First-principles data

orthorhombic SrTiO3 (space group Imma) (-2.4% biaxial strain in the (001) plane) was studied in rigid-ion Morse (force field) (remark: doubtful), where its ΔE vs. the undeformed cell equals 16.23 meV atom⁻¹ and its direction-averaged in-plane stress σip (positive for tension) equals -9.317 GPa.
trigonal BaSr2Ti3O9 (space group P-3m1) (+1% biaxial strain in the (11-20) plane) was studied in DFT (PBEsol), where its ΔE vs. the undeformed cell equals 2.785 meV atom⁻¹ and its direction-averaged in-plane stress σip (positive for tension) equals 3.644 GPa.
orthorhombic Nb3Mo3AgAl (space group Pmm2) (+2.4% uniaxial strain along [010]) was studied in PET-OMat-S (machine-learned potential), where its ΔE vs. the undeformed cell equals 5.862 meV atom⁻¹ and its uniaxial stress σ (positive in tension) equals 4.459 GPa.
Within PET-OMAD-S (machine-learned potential), monoclinic Sc4AlN5 (space group C2/m) (+3% biaxial strain in the (010) plane) is found to have a ΔE vs. the undeformed cell of 26.74 meV atom⁻¹ and a direction-averaged in-plane stress σip (positive for tension) of 12.89 GPa.
Within WC, hexagonal KCaCO3F (space group P-6m2) (-3.6% biaxial strain in the (0001) plane) is found to have a ΔE vs. the undeformed cell of 17.16 meV atom⁻¹ and a direction-averaged in-plane stress σip (positive for tension) of -5.897 GPa.
tetragonal NiWNb2Mo4 (space group P4/mmm) (+0.5% biaxial strain in the (001) plane) was studied in PET-MAD-S 1.6 (machine-learned potential), where its ΔE vs. the undeformed cell equals 0.716 meV atom⁻¹ and its direction-averaged in-plane stress σip (positive for tension) equals 1.450 GPa.
orthorhombic TiNbSi4 (space group F222) (+0.8% uniaxial strain along [100]) was studied in SevenNet-l3i5 (machine-learned potential), where its ΔE vs. the undeformed cell equals 0.528 meV atom⁻¹ and its uniaxial stress σ (positive in tension) equals 1.456 GPa.
Within GFN1-xTB (tight binding), trigonal Ge7Si (space group P3m1) (-2.25% uniaxial strain along [11-20]) is found to have a ΔE vs. the undeformed cell of 3.609 meV atom⁻¹ and a uniaxial stress σ (positive in tension) of -2.229 GPa.
Within MEAM (force field), L10 NiCu (+1% uniaxial strain along [110]) is found to have a ΔE vs. the undeformed cell of 0.387 meV atom⁻¹ and a uniaxial stress σ (positive in tension) of 1.104 GPa.
Within DFT (PBE), rhombohedral BaYbPBr (space group R3m) (-2.4% uniaxial strain along [0001]) (remark: 4f levels left out) is found to have a ΔE vs. the undeformed cell of 2.247 meV atom⁻¹ and a uniaxial stress σ (positive in tension) of -0.905 GPa.
Within EAM (force field), CoNi7Al8 (space group Pmmm) (+1% biaxial strain in the (001) plane) is found to have a ΔE vs. the undeformed cell of 1.098 meV atom⁻¹ and a direction-averaged in-plane stress σip (positive for tension) of 1.552 GPa.
Within DFT (PBEsol), rhombohedral ScInN2 (space group R-3m) (+2.4% biaxial strain in the (0001) plane, other dimensions held) (remark: doubtful) is found to have a ΔE vs. the undeformed cell of 19.57 meV atom⁻¹.